Calculated properties

r2SCAN+U gives Mn(IO3)2 in P21 a calculated minimum direct energy gap of 2.74 eV.
r2SCAN gives Fe2Co2Al7 in I4/mmm a rigidity modulus of 115 GPa and a Young modulus of 278 GPa.
r2SCAN+U predicts that NaCu6ScO8 in Pm-3 has a rigidity modulus of 55 GPa and a Young modulus of 148 GPa.
r2SCAN predicts that Mn2Ge in P6_3/mmc has a formation energy from the elements of -0.15 eV/atom.
r2SCAN gives In2Te2S in Cc a bulk modulus K of 19 GPa.
r2SCAN predicts that Li2Sr2Ge5O13 in P-1 has a magnetic moment of 0.00 μ_B/atom.
r2SCAN+rVV10 gives defect chalcopyrite CdIn2Te4 in I-4 a highest principal lattice thermal conductivity (LTC) at 300 K from an r2SCAN phonon BTE calculation of 2.83 W m⁻¹ K⁻¹.
r2SCAN gives the ScRhGa3(111) surface in Pm-3m an E_surf of 1.41 J/m^2.
r2SCAN gives ScWN3 in R3c a splitting between the lowest and next conduction bands at the conduction band minimum of 0.41 eV, a smallest separation ΔE_min to the next band for near-edge hole states of 0.00 eV, a hole effective mass in the lightest direction of 1.70 mₑ, a highest hole effective mass in any crystal direction of 1.84 mₑ, an energy separation between the VBM and the opposite-spin valence band edge of 0.00 eV and a separation ΔE between the top valence band and the next lower band at the hole band edge of 0.15 eV.
r2SCAN gives SrPtIn2 in Cmcm a √⟨v_F²⟩ of 6.40 10⁵ m/s, a plasma frequency along the a axis of 4.28 eV, an intraband plasma frequency for b-axis polarisation of 3.39 eV and an ωp,c of 4.89 eV.
r2SCAN+U gives MnO2 in I4/m (remark: without scattering by spins) a lattice thermal conductivity along the a axis at 300 K from the Boltzmann transport equation with r2SCAN+U of 36.41 W m⁻¹ K⁻¹, a lattice contribution to the thermal conductivity along b at 300 K (Peierls–Boltzmann equation, r2SCAN with a Hubbard U correction) of 36.41 W m⁻¹ K⁻¹, a c-axis lattice thermal conductivity at 300 K from the Boltzmann transport equation with r2SCAN+U of 112.03 W m⁻¹ K⁻¹, a largest principal value of the r2SCAN+U BTE lattice thermal conductivity tensor at 300 K of 112.03 W m⁻¹ K⁻¹ and a directionally averaged isotopically pure lattice thermal conductivity κ_lat at 300 K from the Boltzmann transport equation with r²SCAN+U of 61.70 W m⁻¹ K⁻¹. In experiments on MnO2 (I4/m), the thermal conductivity is 0.65 W/(m K) (α, 300 K, n-type, hydrothermally synthesized sample).
r2SCAN gives Zn2Si2AsP3 in C2 a r2SCAN phonon thermal conductivity in the a direction at 300 K from Boltzmann transport theory of 23.59 W m⁻¹ K⁻¹, a r2SCAN lattice thermal conductivity κL in the b direction at 300 K from the phonon Boltzmann equation of 20.80 W m⁻¹ K⁻¹, a c-axis lattice thermal conductivity at 300 K from the Boltzmann transport equation with r2SCAN of 24.66 W m⁻¹ K⁻¹, a MFP below which phonons contribute 50% of κ_lat at 300 K (r²SCAN, BTE) of 435.9 nm, a r2SCAN-BTE orientationally averaged lattice thermal conductivity at 300 K in the isotopically pure limit of 23.92 W m⁻¹ K⁻¹ and a four-phonon scattering fraction for heat-carrying modes at 300 K from the Boltzmann transport equation with r2SCAN of 5.0 %.